Relaxed structures from a DFT study of B on Ga's site next to Mn on Ga's site in GaN (P63mc)

They can include metastable forms, forms that only their symmetry keeps from distorting, and reference structures, such as a clean host or a free molecule. Many lattices were held, and may come from another functional. Learned potentials proposed many of the starting structures, and made any amorphous part.

A supercell with the defect (1 B, 76 Ga, 1 Mn and 78 N atoms, charge -1, net moment 5 μB), relaxed in HSE06:
156
Lattice="11.1438 -2.7574 5.1846 -1.592 -8.2721 10.3692 6.3679 -5.5148 -10.3692" pbc="T T T"
N 7.954 -6.433 -8.419
Ga 6.372 -7.362 -7.774
N 4.791 -4.587 -5.873
N 6.376 -7.363 -5.821
N 9.569 -7.346 -5.83
N 12.787 -7.348 -5.817
Ga 6.359 -9.199 -5.156
Ga 9.555 -9.186 -5.189
Ga 4.784 -6.425 -5.204
Ga 7.966 -6.422 -5.208
Ga 11.17 -6.434 -5.188
N 4.77 -6.424 -3.253
N 7.966 -6.429 -3.255
N 6.344 -9.207 -3.197
N 9.556 -9.186 -3.244
N 12.739 -9.193 -3.229
N 15.926 -9.199 -3.227
N 11.151 -6.434 -3.232
N 3.185 -3.669 -3.241
N 6.367 -3.679 -3.233
Ga 15.954 -7.335 -2.666
Ga 7.967 -10.114 -2.581
Ga 11.14 -10.106 -2.587
Ga 14.332 -10.11 -2.59
Ga 9.55 -7.351 -2.598
Ga 12.744 -7.354 -2.596
Ga 6.365 -7.343 -2.589
Ga 4.772 -4.595 -2.59
Ga 7.959 -4.6 -2.588
Ga 4.767 -10.183 -2.52
N 8.049 -10.152 -0.676
N 6.362 -7.261 -0.676
N 6.125 -12.742 -0.558
N 4.671 -10.469 -0.58
N 11.166 -10.109 -0.636
N 14.337 -10.117 -0.636
N 3.214 -7.414 -0.635
N 12.743 -7.354 -0.639
N 9.555 -7.349 -0.642
N 4.752 -4.569 -0.637
N 7.97 -4.578 -0.633
N 11.144 -4.589 -0.631
N 3.144 -1.794 -0.635
B 4.733 -11.951 -0.025
Ga 14.328 -11.957 0.014
Ga 7.876 -11.92 -0.006
Ga 11.112 -11.95 -0.008
Ga 3.218 -9.292 0
Mn 6.31 -9.244 -0.019
Ga 9.55 -9.201 -0.007
Ga 12.747 -9.196 0.002
Ga 4.785 -6.431 -0.006
Ga 7.947 -6.436 -0.006
Ga 11.144 -6.436 -0.004
Ga 14.339 -6.434 -0.017
Ga 3.165 -3.65 0
Ga 6.364 -3.678 -0.003
Ga 1.536 -0.852 -0.001
N 4.762 -11.954 1.678
N 11.139 -11.953 1.949
N 7.952 -11.946 1.949
N 9.56 -14.71 1.956
N 14.342 -11.969 1.973
N 3.178 -9.2 1.954
N 9.56 -9.191 1.956
N 12.748 -9.201 1.959
N 1.599 -6.439 1.95
N 4.775 -6.427 1.955
N 7.963 -6.425 1.958
N 11.149 -6.436 1.953
N 3.178 -3.67 1.957
N 6.37 -3.675 1.955
N 9.557 -3.657 1.976
N 6.37 -9.188 2.058
Ga 6.327 -12.842 2.509
Ga 4.786 -10.143 2.52
Ga 9.539 -12.865 2.582
Ga 12.734 -12.869 2.596
Ga 7.954 -10.102 2.593
Ga 11.146 -10.113 2.589
Ga 14.345 -10.127 2.594
Ga 3.194 -7.363 2.586
Ga 6.367 -7.359 2.597
Ga 9.55 -7.355 2.588
Ga 12.742 -7.359 2.587
Ga 1.593 -4.602 2.597
Ga 4.776 -4.594 2.589
Ga 7.966 -4.59 2.595
Ga 11.144 -4.599 2.595
Ga 3.183 -1.829 2.586
Ga 6.381 -1.838 2.596
N 6.349 -12.858 4.49
N 9.547 -12.871 4.539
N 12.716 -12.873 4.544
N 1.585 -10.105 4.548
N 4.767 -10.131 4.513
N 11.152 -10.114 4.546
N 3.185 -7.352 4.548
N 9.554 -7.352 4.547
N 12.743 -7.37 4.544
N 4.785 -4.587 4.546
N 11.146 -4.61 4.546
N 14.534 -15.538 4.635
N 7.973 -10.115 4.558
N 6.373 -7.329 4.564
N 1.589 -4.598 4.556
N 7.991 -4.562 4.553
Ga 6.363 -9.192 5.146
Ga 12.813 -14.698 5.184
Ga 7.948 -11.955 5.164
Ga 11.139 -11.954 5.182
Ga 4.775 -11.949 5.179
Ga 3.191 -9.198 5.171
Ga 9.558 -9.193 5.184
Ga 12.763 -9.222 5.178
Ga 1.585 -6.442 5.195
Ga 4.775 -6.428 5.191
Ga 7.97 -6.416 5.186
Ga 11.151 -6.444 5.183
Ga 6.382 -3.672 5.187
Ga 9.598 -3.637 5.192
N 12.739 -14.705 7.135
N 7.954 -11.956 7.125
N 11.139 -11.951 7.137
N 3.183 -9.193 7.132
N 6.36 -9.191 7.119
N 9.553 -9.192 7.139
N 1.564 -6.449 7.15
N 4.762 -6.434 7.149
N 7.958 -6.433 7.142
N 11.147 -6.441 7.137
Ga 9.547 -12.866 7.778
Ga 12.734 -12.867 7.776
Ga 1.585 -10.1 7.776
Ga 4.775 -10.109 7.774
Ga 7.951 -10.113 7.758
Ga 11.148 -10.113 7.769
Ga 3.163 -7.354 7.785
Ga 6.361 -7.356 7.775
Ga 9.551 -7.352 7.776
Ga -0.05 -7.326 7.828
N 4.771 -10.106 9.734
N 7.955 -10.107 9.714
N 11.145 -10.111 9.719
N 3.131 -7.362 9.738
N 6.356 -7.355 9.737
N 9.55 -7.351 9.726
Ga 9.549 -9.193 10.348
Ga 7.96 -11.934 10.381
Ga 11.142 -11.938 10.382
Ga 3.171 -9.189 10.37
Ga 6.371 -9.195 10.38
N 11.137 -11.928 12.344
N 6.391 -9.202 12.345
N 9.547 -9.205 12.277
Ga 8.006 -10.089 13.017
